When Sr3Mg3Sn2O (P1) is calculated with MS-PBEl (remark: doubtful: it includes the strain energy of another functional's geometry), the enthalpy of mixing ΔH_mix from the P-3m1 end members Sr6Sn2O and Mg6Sn2O is -21.89 meV/atom.